First-principles data

According to PBEsol, Mo4Ag (I4/mmm) has an electronic DOS in a window of about ±0.2 eV centered on the Fermi energy of 0.922 states/eV per atom. At the PBEsol level, orthorhombic Fe-Pt-Pd-Ni compound FePtPdNi (Pmmm) (uniaxial ε_[010] = +2%, ε⊥ = 0) shows an electronic DOS in a window of about ±0.2 eV centered on the Fermi energy of 0.858 states/eV per atom, an average electron speed at the Fermi level of 3.116 10⁵ m/s, a spin polarization near EF of -54.48 %, a largest atomic spin magnetic moment of 3.121 Bohr magnetons, a strain energy of 4.719 meV atom⁻¹ and a uniaxial tensile stress (negative in compression) of 5.955 GPa. At the PBEsol level, ZrVSi2 (Pmn21) (+5.4% shear strain between [001] and [010]) shows an electronic DOS in a window of about ±0.2 eV centered on the Fermi energy of 0.664 states/eV per atom, a strain energy of 13.91 meV atom⁻¹ and a shearing stress (τ) of 5.462 GPa. At the PBE level, GePbCSn (P-4m2) (-2.4% biaxial strain in the (001) plane, other dimensions held) (remark: doubtful) shows an electronic DOS in a window of about ±0.2 eV centered on the Fermi energy of 0.215 states/eV per atom and a strain energy of 12.69 meV atom⁻¹.